crystal  case  method  γ_surf [J/m²]
trinickel diborate kotoite (010)  O termination above a half-occupied layer of B, 2 O and 3 Ni  r2SCAN+U  1.59